Computed values

Formula  System  Functional  Result
MoH(O)2Br + SiH4 → MoH2(O)2 + SiH3Br ligand-exchange transition state in the gas phase  singlet reaction channel  ωB97X-D3(BJ)  forming Si–Br bond length 2.51 Å; Mayer bond order of the forming Si-Br bond 0.61
the transition state of the gas-phase ligand exchange SiH2Br2 + AlH3 → SiH3Br + AlH2Br  singlet path  ωB97X-D3(BJ)  Si-Br distance (breaking bond) 2.55 Å; Mayer bond order of the breaking Si–Br bond 0.59; Al-H distance (breaking bond) 1.70 Å; Mayer bond order of the breaking Al–H bond 0.40; forming Si–H bond length 1.64 Å; Mayer bond order of the forming Si-H bond 0.52